intermetallic Ti₃InAl₂(101) surface (#123) (8.4 Å slab) was studied in rev-vdW-DF2, where its density of electronic states g(E) within roughly 0.2 eV on either side of the Fermi level equals 1.120 states/eV per atom. Na substituting for Hf (site 3 of 3) in Hf5TaC4N2 (P-3m1) (1 in 15) was studied in r²SCAN+D3(BJ)-ATM, where its density of electronic states g(E) within roughly 0.4 eV on either side of the Fermi level equals 0.179 states/eV per atom. Zr3W3N4 (C2) was studied in HSE, where its density of electronic states g(E) within roughly 0.4 eV on either side of the Fermi level equals 0.352 states/eV per atom. Within r²SCAN, intermetallic Zr₂NbRh(110) surface (#123) (7.0 Å slab) is found to have a density of electronic states g(E) within roughly 0.2 eV on either side of the Fermi level of 1.547 states/eV per atom. Within HISS, intermetallic LaScZnIn (#131) is found to have a bulk modulus B0 of 59 GPa. A neutral Ni-on-Ti antisite in TiNiSi4 (C2/m) (36-atom cell) was studied in r²SCAN, where its average outward movement of the atoms coordinating the defect site equals -0.039 Å and its maximum change in position of a host atom equals 0.175 Å. Within r²SCAN, Bi_Te in Cd₃S₂Te (#43) (1/4 substitution) is found to have a total magnetic moment per cell of 1 Bohr magnetons and a maximum spin magnetic moment on a single atom of 0.299 Bohr magnetons. intermetallic TiNb(110) surface (#123) (9.7 Å slab) was studied in HSE, where its work function Φ equals 4.80 eV.